Simulation summary

HSE06 gives YPd [#63] a density of states within about 0.2 eV of the Fermi level of 0.535 states/eV per atom and a mean Fermi velocity of 5.539 10⁵ m/s.

PBEsol gives TiPdPtIn [F-43m] a density of states within about 0.2 eV of the Fermi level of 0.802 states/eV per atom, a mean Fermi velocity of 3.099 10⁵ m/s, a Drude plasma energy (mean over directions) of 3.698 eV and a resistivity times mean free path, ρλ (mean over directions) of 12.24 10⁻¹⁶ Ω m².

vdW-DF3-opt1 gives BaNi2P2 [I4/mmm] (+3.6% biaxial strain in the (001) plane) a density of states within about 0.2 eV of the Fermi level of 0.701 states/eV per atom, an energy relative to the unstrained cell of 15.13 meV/atom and a mean in-plane stress, positive in tension of 3.938 GPa.

rev-vdW-DF2 predicts that HfVS₂Se₂ [#12] has a density of states within about 0.2 eV of the Fermi level of 0.481 states/eV per atom, a spin polarisation near the Fermi level of 82.53 % and a largest spin moment on one atom of 1.109 μB.

PBEsol predicts that CoCuAl [I4mm] has a density of states within about 0.2 eV of the Fermi level of 0.497 states/eV per atom, a mean Fermi velocity of 3.763 10⁵ m/s, a shear modulus (Hill average) of 81.01 GPa, a Young's modulus (Hill average) of 210.6 GPa, an elastic constant C11 of 240.1 GPa and an elastic constant C12 of 139.7 GPa.

PBEsol predicts that Pd₂P [#225] has a density of states within about 0.2 eV of the Fermi level of 0.680 states/eV per atom, a mean Fermi velocity of 5.692 10⁵ m/s, a shear modulus (Hill average) of 40.88 GPa, a Young's modulus (Hill average) of 114.2 GPa, an elastic constant C11 of 226.5 GPa and an elastic constant C12 of 161.3 GPa.

HSE06 gives Cu₅InTe [#123] (fixed Ni₅InTe cell) a density of states within about 0.2 eV of the Fermi level of 0.187 states/eV per atom.

r2SCAN predicts that FeCo₂Zn [#225] has a density of states within about 0.2 eV of the Fermi level of 0.853 states/eV per atom, a mean Fermi velocity of 3.046 10⁵ m/s, a spin polarisation near the Fermi level of -62.80 % and a largest spin moment on one atom of 2.887 μB.

optB88-vdW predicts that NbTiGeSi3 [C2] (on the lattice of HfTiGeSi3) has a density of states within about 0.2 eV of the Fermi level of 0.302 states/eV per atom.

PBEsol predicts that CoAl4 [I4/mmm] has a density of states within about 0.2 eV of the Fermi level of 0.434 states/eV per atom, a shear modulus (Hill average) of 52.14 GPa, a Young's modulus (Hill average) of 134.7 GPa, an elastic constant C11 of 200.0 GPa, an elastic constant C12 of 73.78 GPa and an elastic constant C13 of 70.20 GPa.

LDA gives RbAs [#63] a density of states within about 0.2 eV of the Fermi level of 0.366 states/eV per atom.

mBEEF predicts that YAu₂Al [#225] (fixed YAu₂In cell) has a density of states within about 0.2 eV of the Fermi level of 0.422 states/eV per atom and a mean Fermi velocity of 8.372 10⁵ m/s.